Calculations on AgAuCl6 (P312, No. 149) with r2SCAN meta-GGA yield a theoretical lowest direct bandgap of 0.331 eV.

With r2SCAN meta-GGA, we obtain for TiAl3-type Pd3Ta (at a pressure of 10 GPa) a density of states N(E) averaged over approximately EF ± 0.2 eV of 0.326 states/eV per atom and an avg. Fermi velocity vF of 5.722 10⁵ m/s.

Calculations on AuS2Br (C2221, No. 20) with SCAN+rVV10 yield a ΔHf of -0.22 eV/atom.

Calculations on Mo2ZrSiC4 (P3m1, No. 156) with PET-OMAD-S (machine-learned potential) (remark: without LO-TO splitting) yield a highest phonon wavenumber at q = 0 (without LO–TO splitting) of 753 1/cm.

Calculations on Cd8SeS3Te4 (Pm, No. 6) (at a pressure of 4 GPa) with PBEsol+D3 (remark: doubtful: the gap is so narrow that the bands may be crossed or inverted) yield a theoretical band gap Eg of 0.04 eV.

Calculations on AgPd2Ca2 (C2/c, No. 15) with DFT (PBEsol) yield a ⟨d⟩ from the Ca site to its 15 NNs of 3.308 Å.

Calculations on CdCo3Ca2 (R-3m, No. 166) (↑↑↓ spin order) with HSE06 hybrid DFT (remark: doubtful) yield an energy referenced to the solution from a parallel initial spin alignment of 207.1 meV per Co atom.

Calculations on TaCuF6 (P42/mcm, No. 132) (constrained to the NaTaF6 lattice) with DD-r2SCANH yield a theoretical lowest direct bandgap of 5.568 eV.

With r2SCAN meta-GGA, we obtain for IrPtBa2Sb2 (P-6m2, No. 187) a ΔHf of -0.86 eV/atom.

With mBEEF, we obtain for NbTaRb2O6 (Imm2, No. 44) (constrained to the K2TaNbO6 lattice) a theoretical band gap Eg of 2.53 eV.

With r2SCAN meta-GGA, we obtain for GaTl2Cs3O6 (C2/m, No. 12) ((010) in-plane biaxial strain of +1.5%, no out-of-plane cell relaxation) (remark: doubtful) a hole effective mass (harmonic mean over directions) of 2.268 m_0.

With HSE06 hybrid DFT, we obtain for Al5GaInP7 (R3m, No. 160) (+2% equibiaxial strain in (0001)) an a of 3.990 Å, a lattice parameter c of 66.50 Å, a density of 2.913 g cm⁻³, an average nearest-neighbor distance of 2.383 Å, a smallest first-neighbour distance of phosphorus of 2.356 Å and a distance from phosphorus to the furthest atom in its first coordination sphere of 2.554 Å.

Calculations on C18H10Cl2As2O4 (P21/c, No. 14) with r2SCAN+D3(BJ) (remark: without LO-TO splitting) yield a highest phonon wavenumber at q = 0 (without LO–TO splitting) of 3423 1/cm.

With WC, we obtain for cubic perovskite NbBaO3 a Hill-averaged Poisson ratio of 0.269, a polycrystalline longitudinal sound velocity of 6.936 km s⁻¹, an isotropic aggregate VS of 3.900 km s⁻¹ and a Debye temperature from elastic constants of 540.7 K.

Calculations on Cr2Y2CSi2 (C2/m, No. 12) with DFT (PBEsol) yield a V/N of 15.5 Å^3/atom.

Calculations on Cr5B3 (I4/mcm) (-1.5% biaxial strain in the (001) plane) with PBEsol+DMFT yield a largest screened d-shell local moment in the paramagnetic phase of 0.183 Bohr magnetons, a largest instantaneous d-shell magnetic moment of 1.889 Bohr magnetons and a mass enhancement m*/m of 1.235.